DFT results

vapor-phase protolysis Rh(hfac)(CO)2 + HCl -> RhCl(CO)2 + Hhfac, Hhfac: hexafluoroacetylacetone (enol), hfac: hexafluoroacetylacetonate
functional: ωB97X-D3(BJ)
Rh-Cl distance (new bond, first product): 2.24 Å
first-product Mayer bond order for the newly created Rh–Cl bond: 0.84
q_Hirshfeld(Rh) in product 1: 0.27 e
distance between the newly bonded H and O atoms in the second product: 0.99 Å
H–O Mayer bond order in the second product (new bond): 0.88